Simulation summary

| Crystal | Symmetry | System | Theory | Remark | Result |
|---|---|---|---|---|---|
| TaSi2 | P6222 | interstitial Pd | r2SCAN | - | Bader charge of Pd -2.33 e; magnetic moment of Pd 0 μB; relaxation volume 24.5 Å³; shortest Pd-Si distance 2.20 Å; shortest Pd-Ta distance 2.72 Å |
| ZrN | Fm-3m | Pd_i migration | r2SCAN | - | Bader charge of Pd (at the transition state) -0.18 e; magnetic moment of Pd (at the transition state) 0 μB; relaxation volume (at the transition state) 24.9 Å³; shortest Pd-N distance (at the transition state) 2.01 Å; shortest Pd-Zr distance (at the transition state) 2.28 Å |
| bare Pd(111) | - | surface Pd atom (bonded to 9 Pd, and to C and Al of the adsorbate; 0.2 Å above the adsorbate-free surface's top heavy atom) beside the adsorbed product of the step AlMe3 → AlMe2* + Me*, coverage 0.95 per nm² | r2SCAN on r2SCAN+rVV10 geometries | the product may have lower forms | Bader charge of Pd (ground state) -0.12 e; Bader charge of Pd (with the core hole, counting its charge) 0.09 e |
| MoN | Pnma | Pd dopant on a Mo site | r2SCAN | - | Bader charge of Pd 0.38 e; magnetic moment of Pd 0 μB; relaxation volume 2.3 Å³; shortest Pd-N distance 2.25 Å; shortest Pd-Mo distance 2.71 Å |